Relaxed structures from a DFT study of Cd on Ga's site at the As core of the 90° Shockley partial in GaAs (F-43m)

They can include metastable forms and reference structures, such as a clean host or a free molecule. Learned potentials proposed many of the starting structures, and made any amorphous part.

The defect in the dipole's cell (As288CdGa287, charge -1), relaxed in r2SCAN:
576
Lattice="19.6274 -19.6999 0.0151 21.968 19.6999 -0.0305 0 0 16.0337" pbc="T T T"
As 10.984 -10.232 0.013
As 17.971 -10.245 0.005
Ga 20.29 -9.433 0.004
As 20.321 -6.975 0.005
As 27.202 -6.993 0.004
Ga 22.638 -6.154 0.003
Ga 29.507 -6.195 0.023
Ga 8.594 -6.109 0.013
As 8.5 -3.653 0.014
As 22.754 -3.696 0.002
As 29.57 -3.746 0.025
Ga 3.806 -2.863 0.011
Ga 18.188 -2.866 0.001
Ga 25.074 -2.867 -0.003
As 18.53 -0.422 0.002
Ga 1.103 0.416 0.018
As 35.452 2.842 -0.003
As 21.149 2.869 -0.001
As 14.362 3.001 -0.008
Ga 16.645 3.75 0.002
Ga 23.485 3.701 -0.001
As 30.605 6.138 0.01
As 16.715 6.184 0.008
As 23.591 6.158 0
Ga 19.009 6.989 0.001
Ga 25.923 6.971 0.004
Ga 32.945 6.98 -0.01
As 12.134 9.411 -0.008
As 19.026 9.435 0.005
As 25.951 9.435 -0.003
Ga 14.428 10.212 0.033
Ga 21.323 10.263 -0.005
Ga 28.274 10.268 0.006
As 21.28 12.719 -0.01
As 28.245 12.732 -0.01
Ga 16.683 13.466 -0.009
Ga 23.582 13.543 -0.014
As 23.471 15.999 -0.024
Ga 18.839 16.802 -0.024
As 3.445 -0.413 0.075
Ga 7.907 0.4 0.055
Ga 30.625 3.656 0.083
As 14.397 12.651 0.08
Ga 31.887 -2.988 0.207
Ga 13.887 0.62 0.27
As 32.434 -0.621 0.676
Ga 11.643 0.611 1.302
As 34.728 -0.627 1.693
As 12.239 -3.56 1.849
Ga 12.178 -6.041 1.94
Ga 24.325 0.418 1.938
As 10.972 2.932 1.895
Ga 8.705 7.011 1.945
As 16.978 -16.814 2.004
Ga 19.282 -15.986 2.01
As 19.168 -13.533 2.008
As 26.047 -13.506 1.987
Ga 14.49 -12.707 2.009
Ga 21.473 -12.719 2.007
As 21.434 -10.265 2.006
As 28.307 -10.259 1.991
As 14.479 -10.233 2.005
Ga 30.616 -9.503 2.006
Ga 9.819 -9.378 2.025
Ga 16.81 -9.417 2.011
Ga 23.735 -9.443 2.007
As 30.602 -7.078 2.016
As 16.843 -6.952 2.017
As 23.755 -6.996 2.007
As 9.828 -6.886 2.013
Ga 26.057 -6.195 2.004
Ga 19.179 -6.147 2.012
As 26.133 -3.751 2.001
As 5.022 -3.666 2.023
As 19.302 -3.689 2.018
Ga 28.422 -2.953 2.01
Ga 35.089 -3.035 2.009
Ga 21.639 -2.858 2.004
Ga 14.683 -2.804 1.978
As 28.738 -0.551 1.957
As 21.966 -0.411 1.988
Ga 17.5 0.412 2.033
Ga 39.262 0.431 1.968
As 4.238 2.872 1.995
As 17.722 2.868 2.006
As 24.652 2.866 1.99
Ga 20.027 3.696 2.006
Ga 27.036 3.657 2.001
Ga 34.176 3.654 1.996
Ga 6.492 3.753 1.958
Ga 13.215 3.82 1.97
As 27.101 6.133 2.001
As 34.135 6.137 1.986
As 13.273 6.238 2.003
As 20.135 6.151 2.005
Ga 15.578 6.984 2.012
Ga 22.444 6.983 2.004
Ga 29.446 6.953 2.034
As 15.583 9.419 2.028
As 22.476 9.443 2.001
As 29.465 9.442 2.01
Ga 17.872 10.241 2.009
Ga 24.791 10.27 2
As 17.829 12.688 2.007
As 24.761 12.732 1.993
Ga 20.112 13.526 1.995
Ga 27.077 13.574 1.998
As 19.998 15.979 1.98
Ga 22.278 16.817 1.977
As 21.951 19.274 1.98
Ga 32.879 -6.27 2.125
Ga 7.343 -2.788 2.061
As 15.21 -0.396 2.06
Ga 4.646 0.424 2.062
As 31.8 2.917 2.101
As 7.03 -0.335 2.2
As 32.825 -3.84 2.266
Cd 31.059 0.477 2.602
As 11.755 -0.357 3.631
Ga 35.649 0.412 3.841
Ga 11.19 -2.745 3.911
As 38.052 -0.424 3.906
Ga 27.635 0.371 3.889
Ga 9.86 3.802 3.924
As 9.848 6.232 3.942
As 20.438 -16.824 4.012
Ga 22.73 -15.996 4.017
As 15.677 -13.538 4.008
As 22.617 -13.546 4.012
Ga 17.998 -12.717 4.011
Ga 24.909 -12.725 4.007
As 17.97 -10.257 4.011
As 24.863 -10.281 4.009
As 10.985 -10.243 4.024
Ga 27.158 -9.483 4.001
Ga 13.308 -9.374 4.002
Ga 20.289 -9.442 4.011
As 27.152 -7.054 4.01
As 20.322 -6.985 4.011
As 13.323 -6.887 3.981
Ga 29.46 -6.332 4.02
Ga 22.634 -6.159 4.01
Ga 15.68 -6.102 4.02
Ga 8.672 -5.994 4.024
As 29.429 -3.924 4.01
As 36.23 -3.768 4.03
As 22.748 -3.704 4.008
As 15.775 -3.637 4.03
As 8.698 -3.487 4.028
Ga 3.78 -2.875 4.014
Ga 25.063 -2.882 4.002
Ga 18.158 -2.847 4.019
As 3.44 -0.421 4.013
As 25.325 -0.43 3.988
Ga 1.122 0.42 3.989
Ga 14.053 0.398 4.047
Ga 20.87 0.418 4.026
As 28.186 2.806 4.016
As 14.288 2.87 3.957
As 21.163 2.869 4.006
As 35.412 2.867 3.979
As 7.575 2.999 3.987
Ga 16.584 3.683 4.003
Ga 23.5 3.696 3.996
Ga 37.746 3.699 3.971
As 16.685 6.137 4.013
As 23.605 6.16 4.001
Ga 12.139 7.017 4.005
Ga 18.986 6.959 4.007
Ga 25.938 6.983 4
Ga 32.947 6.965 4.001
As 12.129 9.443 4.013
As 19.013 9.412 4.008
As 25.974 9.456 3.999
Ga 14.439 10.196 4.038
Ga 21.311 10.249 4.004
Ga 28.303 10.308 4.006
As 21.27 12.705 3.997
As 28.305 12.792 3.996
Ga 16.683 13.484 4.02
Ga 23.571 13.532 3.993
As 23.452 15.987 3.982
Ga 18.841 16.825 3.975
As 18.52 -0.405 4.078
Ga 30.617 3.645 4.098
As 30.599 6.131 4.078
As 14.418 12.623 4.077
Ga 31.63 -3.039 4.307
Ga 8.07 0.61 4.286
As 31.088 -0.689 4.965
Ga 10.308 0.602 5.325
As 28.771 -0.649 5.807
As 34.748 -0.479 5.911
Ga 39.24 0.418 5.913
As 10.943 2.923 5.905
As 16.958 -16.824 6.008
Ga 19.269 -15.998 6.014
As 19.16 -13.542 6.018
As 26.045 -13.506 6.025
Ga 14.507 -12.699 6.012
Ga 21.467 -12.726 6.018
As 21.428 -10.271 6.018
As 28.309 -10.264 6.005
As 14.483 -10.23 6.002
Ga 23.729 -9.45 6.011
Ga 30.61 -9.486 6.034
Ga 9.818 -9.382 6.028
Ga 16.814 -9.422 6.013
As 30.603 -7.06 6.044
As 16.851 -6.962 6.009
As 23.745 -7.004 6.017
As 9.826 -6.892 6.027
Ga 19.184 -6.153 6.014
Ga 26.049 -6.217 6.016
Ga 12.173 -6.045 6.006
As 26.098 -3.776 6.021
As 4.997 -3.696 6.01
As 19.31 -3.698 6.012
As 12.226 -3.559 6.004
Ga 28.392 -3.052 6.006
Ga 21.645 -2.867 6.014
Ga 35.069 -2.942 6.015
Ga 7.303 -2.808 6.01
As 21.975 -0.42 6.026
Ga 4.469 0.415 6.05
Ga 24.293 0.432 6.007
As 4.234 2.877 6.009
As 17.701 2.864 6.013
As 24.634 2.877 6.009
Ga 13.234 3.712 5.971
Ga 20.02 3.684 6.006
Ga 27.003 3.683 5.988
Ga 34.234 3.688 6.027
Ga 6.499 3.755 6.016
As 20.129 6.144 6.01
As 13.259 6.161 5.992
As 27.087 6.152 6.012
As 34.155 6.155 6.003
Ga 8.71 6.999 5.964
Ga 15.558 6.957 6.018
Ga 22.442 6.972 6.004
Ga 29.423 6.99 6.049
As 15.575 9.398 6.039
As 22.472 9.431 6.005
As 29.455 9.466 6.024
Ga 17.87 10.219 6.012
Ga 24.787 10.255 6.002
As 17.838 12.664 6.009
As 24.751 12.715 5.996
Ga 20.114 13.529 5.999
Ga 27.065 13.55 5.993
As 20.001 15.987 5.982
Ga 22.282 16.826 5.985
As 21.969 19.286 5.957
Ga 32.905 -6.31 6.104
Ga 14.638 -2.777 6.057
As 6.749 -0.399 6.091
Ga 17.323 0.42 6.073
As 31.914 2.82 6.146
As 32.872 -3.887 6.19
As 14.929 -0.328 6.198
Ga 32.527 0.429 6.529
As 10.197 -0.384 7.634
Ga 10.811 -2.771 7.911
Ga 27.876 0.401 7.915
Ga 35.921 0.383 7.862
Ga 9.875 3.77 7.925
As 20.432 -16.825 8.02
Ga 22.723 -15.997 8.023
As 15.678 -13.531 8.021
As 22.624 -13.539 8.022
Ga 17.999 -12.711 8.024
Ga 24.907 -12.68 8.016
As 10.979 -10.248 8.034
As 17.967 -10.25 8.022
As 24.879 -10.238 8.017
Ga 13.312 -9.413 8.011
Ga 20.287 -9.436 8.022
Ga 27.184 -9.439 8.008
As 20.32 -6.977 8.024
As 27.202 -6.993 8.021
As 13.351 -6.939 7.988
Ga 22.637 -6.155 8.023
Ga 29.509 -6.203 8.042
Ga 8.593 -6.11 8.031
Ga 15.7 -6.138 8.016
As 36.225 -3.797 8.002
As 8.5 -3.654 8.031
As 15.827 -3.682 8.012
As 22.753 -3.696 8.025
As 29.564 -3.748 8.038
Ga 3.807 -2.863 8.026
Ga 18.186 -2.868 8.02
Ga 25.072 -2.867 8.02
As 18.528 -0.424 8.021
As 25.484 -0.425 7.955
As 38.222 -0.438 7.954
Ga 1.105 0.416 8.027
Ga 20.848 0.42 8.008
As 28.188 2.845 7.986
As 35.446 2.823 8.011
As 7.631 2.88 7.997
As 21.149 2.868 8.015
As 14.363 3 8.008
Ga 16.646 3.749 8.018
Ga 23.485 3.702 8.01
Ga 37.755 3.708 7.997
As 30.601 6.107 8.043
As 9.843 6.203 7.963
As 16.715 6.183 8.023
As 23.588 6.159 8.015
Ga 12.141 6.976 7.995
Ga 19.009 6.988 8.016
Ga 25.92 6.969 8.016
Ga 32.938 6.959 8.009
As 12.135 9.406 8.007
As 19.026 9.434 8.019
As 25.95 9.434 8.013
Ga 14.434 10.194 8.049
Ga 21.323 10.262 8.009
Ga 28.271 10.27 8.027
As 21.28 12.718 8.004
As 28.243 12.733 8.009
Ga 16.687 13.462 8.008
Ga 23.582 13.543 8.001
As 23.472 15.998 7.989
Ga 18.845 16.797 7.991
As 3.446 -0.413 8.088
Ga 7.907 0.4 8.071
Ga 30.592 3.616 8.09
As 14.409 12.629 8.095
Ga 31.88 -3.02 8.239
Ga 13.886 0.619 8.285
As 32.454 -0.634 8.789
Ga 11.642 0.61 9.318
As 34.751 -0.623 9.765
As 12.237 -3.564 9.867
As 10.971 2.931 9.911
As 16.985 -16.816 10.019
Ga 19.287 -15.985 10.025
As 19.171 -13.532 10.024
As 26.048 -13.506 10.004
Ga 14.469 -12.745 10.027
Ga 21.476 -12.715 10.024
As 14.464 -10.26 10.022
As 21.44 -10.26 10.023
As 28.308 -10.26 10.008
Ga 30.619 -9.511 10.022
Ga 9.816 -9.385 10.042
Ga 16.799 -9.432 10.029
Ga 23.742 -9.433 10.024
As 30.608 -7.085 10.032
As 16.837 -6.964 10.035
As 23.769 -6.982 10.025
As 9.826 -6.892 10.03
Ga 19.174 -6.153 10.03
Ga 26.075 -6.175 10.022
Ga 12.175 -6.046 9.957
As 5.021 -3.664 10.039
As 19.3 -3.692 10.037
As 26.165 -3.719 10.021
Ga 35.111 -3.045 10.03
Ga 21.636 -2.859 10.026
Ga 28.473 -2.935 10.039
Ga 14.68 -2.807 9.995
As 28.788 -0.479 9.978
As 21.963 -0.411 10.01
Ga 24.319 0.422 9.96
Ga 39.277 0.43 9.974
As 4.239 2.873 10.011
As 17.721 2.869 10.023
As 24.642 2.87 10.009
Ga 34.154 3.568 10.018
Ga 20.027 3.697 10.023
Ga 27.02 3.664 10.017
Ga 6.493 3.753 9.975
Ga 13.215 3.818 9.986
As 27.093 6.136 10.018
As 34.1 6.073 10.005
As 13.274 6.235 10.02
As 20.133 6.152 10.021
Ga 8.706 7.01 9.963
Ga 15.58 6.977 10.03
Ga 22.442 6.984 10.02
As 15.587 9.41 10.047
As 22.474 9.443 10.017
As 29.462 9.436 10.028
Ga 17.874 10.237 10.026
Ga 24.789 10.269 10.016
As 17.834 12.684 10.023
As 24.76 12.731 10.009
Ga 20.117 13.522 10.011
Ga 27.075 13.577 10.014
As 20.005 15.975 9.995
Ga 22.284 16.816 9.991
As 21.962 19.273 9.991
Ga 32.894 -6.307 10.138
Ga 7.342 -2.787 10.077
As 15.206 -0.398 10.077
Ga 4.648 0.425 10.076
Ga 17.495 0.412 10.05
As 31.706 2.771 10.149
Ga 29.441 6.945 10.054
As 7.03 -0.335 10.216
As 32.857 -3.878 10.265
Ga 31.034 0.391 10.491
As 11.753 -0.358 11.648
Ga 11.188 -2.745 11.927
As 38.097 -0.429 11.921
Ga 27.654 0.397 11.94
Ga 35.721 0.415 11.882
Ga 9.86 3.801 11.94
As 20.442 -16.823 12.027
Ga 22.733 -15.994 12.033
As 15.678 -13.54 12.026
As 22.62 -13.544 12.028
Ga 18 -12.717 12.027
Ga 24.911 -12.722 12.023
As 10.981 -10.257 12.038
As 17.972 -10.257 12.027
As 24.867 -10.276 12.025
Ga 27.162 -9.478 12.017
Ga 13.303 -9.384 12.018
Ga 20.291 -9.44 12.027
As 20.327 -6.983 12.027
As 27.159 -7.046 12.027
As 13.321 -6.894 11.997
Ga 29.47 -6.335 12.035
Ga 22.641 -6.153 12.026
Ga 15.677 -6.107 12.036
Ga 8.671 -5.994 12.039
As 29.458 -3.921 12.028
As 22.759 -3.699 12.024
As 15.772 -3.64 12.046
As 8.697 -3.487 12.044
Ga 3.781 -2.875 12.032
Ga 25.077 -2.876 12.023
Ga 18.154 -2.848 12.036
As 3.444 -0.42 12.029
As 25.347 -0.423 11.998
Ga 1.128 0.422 12.003
Ga 20.862 0.42 12.042
As 28.158 2.825 12.047
As 14.288 2.87 11.974
As 21.16 2.871 12.024
As 35.422 2.858 12.003
As 7.575 2.999 12.004
Ga 16.584 3.682 12.022
Ga 23.496 3.7 12.018
Ga 37.755 3.701 11.986
As 16.685 6.136 12.033
As 9.849 6.231 11.959
As 23.601 6.163 12.019
Ga 32.942 6.947 12.02
Ga 12.14 7.014 12.022
Ga 18.986 6.958 12.025
Ga 25.934 6.983 12.021
As 12.132 9.44 12.03
As 19.014 9.41 12.026
As 25.972 9.456 12.016
Ga 21.311 10.248 12.022
Ga 28.3 10.311 12.02
As 21.271 12.704 12.016
As 28.303 12.794 12.011
Ga 16.692 13.477 12.037
Ga 23.572 13.531 12.011
As 23.454 15.986 12
Ga 18.854 16.817 11.993
As 36.243 -3.775 12.052
As 18.514 -0.406 12.094
Ga 14.051 0.397 12.064
As 30.598 6.101 12.085
Ga 14.443 10.187 12.057
As 14.427 12.613 12.098
Ga 30.583 3.61 12.154
Ga 31.67 -3.048 12.267
Ga 8.069 0.61 12.304
As 31.155 -0.644 12.794
Ga 10.307 0.602 13.343
As 28.854 -0.623 13.803
As 34.802 -0.477 13.913
Ga 39.263 0.422 13.935
As 10.943 2.923 13.922
As 16.965 -16.821 14.024
Ga 19.274 -15.995 14.03
As 19.164 -13.539 14.034
As 26.045 -13.505 14.041
Ga 14.509 -12.697 14.031
Ga 21.471 -12.723 14.034
As 21.433 -10.267 14.033
As 28.31 -10.262 14.021
As 14.485 -10.228 14.018
Ga 30.612 -9.485 14.05
Ga 9.818 -9.381 14.04
Ga 16.816 -9.42 14.029
Ga 23.734 -9.443 14.028
As 16.852 -6.961 14.025
As 23.755 -6.994 14.032
As 9.826 -6.891 14.04
Ga 19.185 -6.151 14.029
Ga 26.061 -6.202 14.034
Ga 12.173 -6.044 14.02
As 26.129 -3.758 14.035
As 4.997 -3.695 14.028
As 19.311 -3.697 14.025
As 12.225 -3.558 14.019
Ga 28.432 -3.029 14.02
Ga 21.646 -2.865 14.028
Ga 35.075 -2.941 14.031
Ga 7.303 -2.807 14.028
As 21.975 -0.419 14.033
Ga 24.293 0.434 14.017
As 4.234 2.878 14.027
As 17.7 2.864 14.031
As 24.631 2.879 14.03
Ga 13.234 3.713 13.988
Ga 20.019 3.685 14.025
Ga 26.999 3.685 14.037
Ga 34.236 3.69 14.046
Ga 6.498 3.756 14.034
As 20.128 6.145 14.029
As 13.259 6.162 14.01
As 27.087 6.154 14.032
As 34.158 6.157 14.021
Ga 8.71 7.001 13.98
Ga 15.557 6.959 14.039
Ga 22.441 6.973 14.024
As 22.472 9.432 14.024
As 29.455 9.467 14.03
Ga 17.87 10.218 14.031
Ga 24.787 10.255 14.021
As 17.84 12.663 14.03
As 24.751 12.716 14.014
Ga 20.115 13.528 14.019
Ga 27.064 13.551 14.01
As 20.004 15.986 14.005
Ga 22.286 16.825 14.003
As 21.983 19.286 13.975
As 30.605 -7.058 14.061
Ga 32.902 -6.297 14.109
Ga 14.636 -2.777 14.073
As 6.748 -0.398 14.109
Ga 4.467 0.415 14.069
Ga 17.321 0.42 14.091
Ga 29.424 6.992 14.056
As 15.575 9.4 14.063
As 32.869 -3.872 14.19
As 14.927 -0.328 14.215
As 31.918 2.815 14.16
Ga 32.576 0.42 14.47
As 10.197 -0.383 15.652
Ga 10.812 -2.77 15.927
Ga 35.941 0.4 15.879
Ga 9.874 3.771 15.942
As 20.43 -16.825 16.039
Ga 22.721 -15.997 16.04
As 15.685 -13.522 16.038
As 22.624 -13.54 16.039
Ga 18.004 -12.706 16.039
Ga 24.906 -12.68 16.032
As 24.879 -10.238 16.034
Ga 13.317 -9.402 16.026
Ga 27.184 -9.438 16.024
As 13.355 -6.931 16.003
Ga 15.704 -6.132 16.032
As 36.219 -3.796 16.022
As 15.829 -3.678 16.027
As 25.483 -0.426 15.951
As 38.235 -0.432 15.968
Ga 20.852 0.42 16.021
Ga 27.883 0.392 15.962
As 28.217 2.84 16.012
As 7.631 2.88 16.014
Ga 37.757 3.717 16.01
As 9.843 6.205 15.979
Ga 12.141 6.981 16.012
